DFT results

MoReS₄ (P6̄m2), at 1 GPa by HLE17 → near-Fermi-level density of states (DOS, window half-width ≈ 0.2 eV) 0.429 states/eV per atom, spin polarization near the Fermi level 70.09 %, largest local magnetic moment (spin contribution) 0.808 μB
Co₂IrRuSi₄ (Pmmm) by LDA (VWN) → near-Fermi-level density of states (DOS, window half-width ≈ 0.2 eV) 0.456 states/eV per atom
lanthanum monobismuthide (P4/mmm), on the lattice of LaSb by r²SCAN → near-Fermi-level density of states (DOS, window half-width ≈ 0.2 eV) 0.378 states/eV per atom, VRH shear modulus G 13.37 GPa, Young's modulus E in the Hill approximation 37.70 GPa, C11 128.0 GPa, C12 42.61 GPa, C13 42.98 GPa
Br₆CaCr (R3̄) by PBEsol → near-Fermi-level density of states (DOS, window half-width ≈ 0.2 eV) 0.542 states/eV per atom, spin polarization near the Fermi level 91.63 %, VRH shear modulus G 11.55 GPa, Young's modulus E in the Hill approximation 30.20 GPa, C11 41.42 GPa, C12 15.73 GPa
Ni₅Pt₄ (I4/mmm), +1.6% biaxial strain in the (001) plane by PBEsol → near-Fermi-level density of states (DOS, window half-width ≈ 0.2 eV) 1.683 states/eV per atom, spin polarization near the Fermi level -54.51 %, largest local magnetic moment (spin contribution) 0.768 μB, E_strain 5.124 meV per atom, mean in-plane normal stress in the tension-positive convention 4.123 GPa
Al₃Cu₂Y (P6/mmm) by r²SCAN → near-Fermi-level density of states (DOS, window half-width ≈ 0.2 eV) 0.238 states/eV per atom
CLu₄O₃ (Cmmm), -3% biaxial strain in the (001) plane by PBEsol → near-Fermi-level density of states (DOS, window half-width ≈ 0.2 eV) 0.238 states/eV per atom, E_strain 28.19 meV per atom, mean in-plane normal stress in the tension-positive convention -11.76 GPa
Co₂W (C2/m) by HSE06 → near-Fermi-level density of states (DOS, window half-width ≈ 0.2 eV) 0.587 states/eV per atom